ordered AlP0.5As0.5(11-20) (space group R3m) (9.9 Å film) was studied in DFT (PBE), where its mean nearest-neighbour distance equals 2.383 Å, its height difference between the highest and lowest nuclei in the film equals 8.552 Å and its closest atom–atom distance equals 2.330 Å. B4 Fe2 Mo1(001) (space group Immm) (18.8 Å film) was studied in DFT (PBEsol), where its mean nearest-neighbour distance equals 1.934 Å, its height difference between the highest and lowest nuclei in the film equals 17.06 Å and its closest atom–atom distance equals 1.778 Å. The (010) surface of GaAlSb2 (space group Pmc21) (15.2 Å film) was studied in DFT (PBE), where its mean nearest-neighbour distance equals 2.673 Å, its height difference between the highest and lowest nuclei in the film equals 13.23 Å and its closest atom–atom distance equals 2.617 Å. Within DFT (PBEsol), L11 NiCu(11-20) (8.6 Å film) is found to have a mean nearest-neighbour distance of 2.408 Å, a height difference between the highest and lowest nuclei in the film of 7.392 Å and a closest atom–atom distance of 2.350 Å. ordered Sc0.5Al0.5N(110) (space group P4/mmm) (6.5 Å film) was studied in DFT (PBE), where its mean nearest-neighbour distance equals 2.078 Å, its height difference between the highest and lowest nuclei in the film equals 4.409 Å and its closest atom–atom distance equals 1.965 Å. B27 titanium monosilicide(001) (9.9 Å film) was studied in DFT (PBEsol), where its mean nearest-neighbour distance equals 2.449 Å, its height difference between the highest and lowest nuclei in the film equals 9.122 Å and its closest atom–atom distance equals 2.367 Å. Within DFT (PBE), N2 Nb1 V1(11-20) (space group P3m1) (6.2 Å film) is found to have a mean nearest-neighbour distance of 1.896 Å, a height difference between the highest and lowest nuclei in the film of 4.895 Å and a closest atom–atom distance of 1.793 Å. Within DFT (PBE), a (11-20)-oriented surface of lithium gallium selenide (LiGaSe2) (space group R3m) (10.1 Å film) is found to have a mean nearest-neighbour distance of 2.391 Å, a height difference between the highest and lowest nuclei in the film of 9.126 Å and a closest atom–atom distance of 2.282 Å. A (100)-oriented surface of zinc oxide (ZnO) (space group P42/mnm) (8.3 Å film) was studied in DFT (PBEsol), where its mean nearest-neighbour distance equals 1.892 Å, its height difference between the highest and lowest nuclei in the film equals 6.094 Å and its closest atom–atom distance equals 1.849 Å. A (100)-oriented surface of lithium iron arsenide (LiFeAs) (space group P4/nmm) (7.6 Å film) was studied in DFT (PBE), where its mean nearest-neighbour distance equals 2.417 Å, its height difference between the highest and lowest nuclei in the film equals 5.871 Å and its closest atom–atom distance equals 2.322 Å. Within PBE+D3(BJ), a free-standing 2D crystal of Cr1 Ge2 Mo1 Te6 (space group R3) (2 layers) is found to have a mean nearest-neighbour distance of 2.601 Å, a height difference Δz between the highest and lowest atoms of 9.973 Å and a mean interlayer d-spacing of 6.513 Å. rock-salt tantalum carbide(110) (6.3 Å film) was studied in DFT (PBEsol), where its mean nearest-neighbour distance equals 2.122 Å, its height difference between the highest and lowest nuclei in the film equals 4.713 Å and its closest atom–atom distance equals 2.078 Å. Fe2 Gd1 Sb2(101) (space group I4/mmm) (3.8 Å film) was studied in DFT (PBE), where its mean nearest-neighbour distance equals 2.611 Å, its height difference between the highest and lowest nuclei in the film equals 2.784 Å and its closest atom–atom distance equals 2.377 Å. Co1 Ge1 Ni1 Si1(001) (space group P21) (9.0 Å film) was studied in DFT (PBEsol), where its mean nearest-neighbour distance equals 2.282 Å, its height difference between the highest and lowest nuclei in the film equals 8.415 Å and its closest atom–atom distance equals 2.186 Å. Ge2 Se1 Sn1 Te2(11-20) (space group P3m1) (6.2 Å film) was studied in DFT (LDA), where its mean nearest-neighbour distance equals 2.631 Å, its height difference between the highest and lowest nuclei in the film equals 4.127 Å and its closest atom–atom distance equals 2.543 Å. The (010) surface of NbMn (space group Cmmm) (11.3 Å film) was studied in DFT (PBE), where its mean nearest-neighbour distance equals 2.573 Å, its height difference between the highest and lowest nuclei in the film equals 9.242 Å and its closest atom–atom distance equals 2.538 Å. A (0001) slab of copper (Cu) (about 15 Å thick, with Ag for the outermost Cu) was studied in DFT (PBE), where its mean nearest-neighbour distance equals 2.563 Å, its height difference Δz between the highest and lowest atoms equals 13.12 Å and its separation between a replacement atom and the closest atom in the rest of the thin film equals 2.817 Å. A (001)-oriented surface of gallium niobate (GaNbO4) (space group C2/m) (18.9 Å film) was studied in DFT (PBEsol), where its mean nearest-neighbour distance equals 1.885 Å, its height difference between the highest and lowest nuclei in the film equals 17.28 Å and its closest atom–atom distance equals 1.791 Å. A sheet of TiSnS2Se2 (space group Cm) (1 layer) was studied in r2SCAN+D3(BJ), where its mean nearest-neighbour distance equals 2.511 Å, its height difference Δz between the highest and lowest atoms equals 2.984 Å, its lattice parameter a equals 3.566 Å and its lattice parameter b equals 6.430 Å. Within DFT (PBE), a (100)-oriented surface of lithium tetraselenophosphate (Li3PSe4) (space group I-42m) (6.0 Å film) is found to have a mean nearest-neighbour distance of 2.316 Å, a height difference between the highest and lowest nuclei in the film of 5.237 Å and a closest atom–atom distance of 2.188 Å. Within DFT (LDA), As2 Be1 Sn1(11-20) (space group R3m) (5.9 Å film) is found to have a mean nearest-neighbour distance of 2.318 Å, a height difference between the highest and lowest nuclei in the film of 4.535 Å and a closest atom–atom distance of 2.190 Å. ordered Mg0.8Cd0.2S(100) (space group I-4m2) (4.0 Å film) was studied in DFT (PBEsol), where its mean nearest-neighbour distance equals 2.372 Å, its height difference between the highest and lowest nuclei in the film equals 3.283 Å and its closest atom–atom distance equals 2.358 Å. The (11-20) surface of HfZr (space group P-6m2) (6.3 Å film) was studied in DFT (PBEsol), where its mean nearest-neighbour distance equals 2.978 Å, its height difference between the highest and lowest nuclei in the film equals 4.476 Å and its closest atom–atom distance equals 2.975 Å. Within DFT (PBEsol), a (110)-oriented surface of mercury telluride (HgTe) (space group F-43m) (4.6 Å film) is found to have a mean nearest-neighbour distance of 2.743 Å, a height difference between the highest and lowest nuclei in the film of 2.816 Å and a closest atom–atom distance of 2.743 Å.